{"formula": "4H-silicon carbide", "case": "substitutional vanadium on the Si site adjacent to substitutional Ge on the Si site, 4H polytype, charge 0, spin 1/2, on the hexagonal site of Si and the quasi-cubic site of Si, about Cs symmetry, nucleus: Si with 4 C at 1.86 to 1.89 Å, 3.13 Å from the atom with the most spin, mean of 2 alike", "xc": "HSE06", "remark": "the isotropic part lacks core polarization", "isotropic hyperfine constant a(²⁹Si) [MHz]": -23.2, "anisotropic ²⁹Si hyperfine constant b (A∥ = a + 2b) [MHz]": -1.62}